1. otherwise clean Ge(001)-2×1, with one C atom as the first atom's partner in its dimer, reaction H* + H* → H2(g) (recombinative desorption) at neighbouring atoms of two dimers in one row (Ge-H and Ge-H), 2.56 nm² cell: rev-vdW-DF2//r²SCAN+rVV10 (remark: r2SCAN+rVV10 missed its lab check on barriers; a spin crossing wasn't calculated; a structure isn't fully relaxed; its electronic state is in doubt) ΔE‡_rev (adsorbed products) 0.39 eV